Simulation summary

Task: estimate the r2SCAN+D3(BJ) result for Cl substituting for S (site 2 of 3) in Sn2S3Te in P3m1 (1 in 12).
Answer: length of lattice vector a 3.785 Å, lattice constant c 12.31 Å, mean dopant-site bond length (CN = 3) 2.787 Å and volumetric strain based on volume per atom 1.523 %

Q: What does LDA give for Mg replacing Ag (Mg_Ag) (site 3 of 3) in dyscrasite (Ag₃Sb) in #25 (substitution level 1/24) (remark: doubtful: the k-mesh, or the interpolation on it, may be too coarse)?
A: The length of lattice vector a is 3.217 Å, the unit-cell parameter b is 4.599 Å and the lattice constant c is 4.969 Å.

Task: estimate the PBE+D3(BJ) result for Sb replacing Te (Sb_Te) in PtTe in #166 (doped with 7.14% antimony).
Answer: length of lattice vector a 3.965 Å, lattice constant c 19.63 Å, mean dopant-site bond length (CN = 3) 2.611 Å and volumetric strain based on volume per atom -0.152 %

Task: estimate the PBE result for B2 CoGa.
Answer: length of lattice vector a 2.891 Å, crystal density 8.845 g/cc, mean nearest-neighbour (NN) spacing 2.503 Å and minimum distance between any two atoms 2.503 Å
As measured, CoGa (Pm-3m) has a = 2.86 Å (B2).

Task: estimate the PBE+D3(BJ) result for Ti replacing Hf (Ti_Hf) (site 2 of 2) in Hf₂ZrSe₃Te₃ in #156 (substitution level 1/8).
Answer: length of lattice vector a 3.780 Å, lattice constant c 19.08 Å, mean dopant-site bond length (CN = 6) 2.697 Å and volumetric strain based on volume per atom -1.176 %

Q: What does LDA give for Al replacing Zn (Al_Zn) in Li₄Zn₄AsP₃ in #215 (substitution level 1/8)?
A: The length of lattice vector a is 5.667 Å, the mean dopant-site bond length (CN = 10) is 2.707 Å and the volumetric strain based on volume per atom is 0.600 %.

Task: estimate the PBE result for potassium hexachlorotungstate(IV) (K₂WCl₆) in #225.
Answer: length of lattice vector a 9.990 Å, crystal density 3.163 g/cc, mean nearest-neighbour (NN) spacing 2.638 Å and mean nearest-neighbour (NN) separation for chlorine 2.382 Å
In the lab, it shows a = 9.88 Å (K2PtCl6 type).

Q: What does r2SCAN give for Sb replacing Ge (Sb_Ge) in Pt₄GeSi in #65 (substitution level 1/4)?
A: The length of lattice vector a is 5.607 Å, the unit-cell parameter b is 6.237 Å, the lattice constant c is 5.636 Å, the mean dopant-site bond length (CN = 8) is 2.633 Å and the volumetric strain based on volume per atom is 2.463 %.